Simulation summary

Crystal & Symmetry & Theory & Remark & Result \\
\hline
monoclinic calcium silver tin fluoride (CaAg$_2$SnF$_8$) & P2/m, #10 & DFT (r2SCAN) & has imaginary modes & ε$_∞$ 2.52; index of refraction (n) 1.59; double refraction 0.032; normal-incidence reflectance below the band gap 0.052; α$_{el}$ 13.9 Å³ per formula unit; ω$_{LO}$,max 591 cm^-1 \\
orthorhombic calcium tin oxide (Ca$_2$SnO$_4$) & Pbam, #55 & hybrid DFT (HSE06) & - & ε$_∞$ 3.49; index of refraction (n) 1.87; double refraction 0.056; normal-incidence reflectance below the band gap 0.092; α$_{el}$ 9.87 Å³ per formula unit \\
CsFeO2 & Fd-3m & hybrid DFT (HSE06) & - & ε$_∞$ 3.72; index of refraction (n) 1.93; double refraction 0.000; normal-incidence reflectance below the band gap 0.100; α$_{el}$ 8.83 Å³ per formula unit \\
orthorhombic AsInS$_3$ & Cmc2$_1$, #36 & r2SCAN and r2SCAN+rVV10 & - & ε$_∞$ 9.15; ε$_{ion}$ 31.4; index of refraction (n) 3.02; double refraction 0.864; normal-incidence reflectance below the band gap 0.253; α$_{el}$ 19.0 Å³ per formula unit \\
SrHfTeO6 & P-31c & hybrid DFT (HSE06) & - & ε$_∞$ 3.21; index of refraction (n) 1.79; double refraction 0.191; normal-incidence reflectance below the band gap 0.080; α$_{el}$ 13.4 Å³ per formula unit \\
orthorhombic GeS$_4$Sr$_3$ & Pmn2$_1$, #31 & hybrid DFT (HSE06) & - & ε$_∞$ 5.06; index of refraction (n) 2.25; double refraction 0.078; normal-incidence reflectance below the band gap 0.148; α$_{el}$ 28.9 Å³ per formula unit \\
Ba2AlMoO6 & I4/mmm & hybrid DFT (HSE06) & - & ε$_∞$ 4.67; index of refraction (n) 2.16; double refraction 0.032; normal-incidence reflectance below the band gap 0.135; α$_{el}$ 16.5 Å³ per formula unit \\
trigonal strontium magnesium iron hydride (SrMg$_2$FeH$_8$) & P-3m1, #164 & hybrid DFT (HSE06) & - & ε$_∞$ 4.01; index of refraction (n) 2.00; double refraction 0.053; normal-incidence reflectance below the band gap 0.111; α$_{el}$ 13.5 Å³ per formula unit \\
tetragonal chromium niobium fluoride (CrNbF$_6$) & I4/mmm, #139 & hybrid DFT (HSE06) & - & ε$_∞$ 2.17; index of refraction (n) 1.47; double refraction 0.002; normal-incidence reflectance below the band gap 0.036; α$_{el}$ 9.19 Å³ per formula unit \\
monoclinic O$_4$STe & Cc, #9 & hybrid DFT (HSE06) & - & ε$_∞$ 3.76; index of refraction (n) 1.94; double refraction 0.242; normal-incidence reflectance below the band gap 0.102; α$_{el}$ 10.4 Å³ per formula unit \\
monoclinic calcium silver fluoride (Ca$_3$Ag$_2$F$_8$) & P2/m, #10 & DFT (r2SCAN) & - & ε$_∞$ 2.15; ε$_{ion}$ 3.53; index of refraction (n) 1.47; double refraction 0.033; normal-incidence reflectance below the band gap 0.036; α$_{el}$ 15.6 Å³ per formula unit \\
ZnGaAlTe3Se & P1 & hybrid DFT (HSE06) & - & ε$_∞$ 7.40; index of refraction (n) 2.72; double refraction 0.066; normal-incidence reflectance below the band gap 0.214; α$_{el}$ 32.6 Å³ per formula unit \\